At the r2SCAN+rVV10 level, Li₃Ca₃Bi₂Sb (space group P6̄2m) shows an electrons per atom (filled shells, Sb 5p) of 4.9 and a band centre from the valence band top (filled shells, Sb 5p) of -1.76 eV. According to r²SCAN, Sc₂ZrCo₃ (space group P3̄m1) has an electrons per atom (filled shells, Sc 3d) of 2.0, a band centre from the Fermi level (filled shells, Sc 3d) of -1.83 eV, an electrons per atom (filled shells, Zr 4d) of 3.2, a band centre from the Fermi level (filled shells, Zr 4d) of -2.21 eV, an electrons per atom (filled shells, Co 3d) of 7.9 and a band centre from the Fermi level (filled shells, Co 3d) of -1.89 eV. According to r2SCAN+rVV10, Na₃LaNp₂Se₆ (space group C2/m) has an electrons per atom (filled shells, Se 4p) of 4.7 and a band centre from the valence band top (filled shells, Se 4p) of -2.85 eV. At the r²SCAN level, La₃Cu₃Ga₈ (space group Immm) shows an electrons per atom (filled shells, Ga 4s) of 1.1, a band centre from the Fermi level (filled shells, Ga 4s) of -6.73 eV, an electrons per atom (filled shells, Ga 4p) of 2.1 and a band centre from the Fermi level (filled shells, Ga 4p) of -3.13 eV. According to r2SCAN+U, Ca₅MnO₆ (space group C2/m) has an electrons per atom (filled shells, Mn 3d) of 5.2, a band centre from the valence band top (filled shells, Mn 3d) of -2.46 eV, an electrons per atom (filled shells, O 2p) of 5.4 and a band centre from the valence band top (filled shells, O 2p) of -2.10 eV. At the r²SCAN level, NaGa(SeO₄)₂ (space group C2/m) shows an electrons per atom (filled shells, O 2p) of 4.9 and a band centre from the valence band top (filled shells, O 2p) of -2.43 eV. According to r²SCAN, La₂Au₃ (space group R3̄m) has an electrons per atom (filled shells, La 5d) of 2.1, a band centre from the Fermi level (filled shells, La 5d) of -2.52 eV, an electrons per atom (filled shells, La 4f) of 0.2, a band centre from the Fermi level (filled shells, La 4f) of -2.27 eV, an electrons per atom (filled shells, Au 5d) of 9.6 and a band centre from the Fermi level (filled shells, Au 5d) of -4.87 eV. At the r2SCAN+rVV10 level, (N2H5)(H2PO4) (space group P212121) shows an electrons per atom (filled shells, H 1s) of 0.4 and a band centre from the valence band top (filled shells, H 1s) of -6.56 eV.